crystal & case & functional & remark & nuclear quadrupole coupling constant C_Q of ¹⁷O [MHz] & EFG asymmetry parameter η \\
\hline
a-InGaZnO$_{4}$ at a low density of 4.75 g/cm³ & O atom (bonded to 2 In, 1 Ga and 1 Zn; 2.81 Å from the defect) at interstitial H (charge -1; as H on metal; nearest metals Ga at 1.6 Å, In at 2.9 Å, Zn at 2.9 Å, In at 3.1 Å and Zn at 3.1 Å) & r²SCAN & such values missed their lab check; a learned potential made the glass; the structure isn't a minimum in HSE06; usually not the lowest form at this charge; includes a lasting rearrangement of the glass; the sign means little, as η is near 1 & -2.75 & 0.94 \\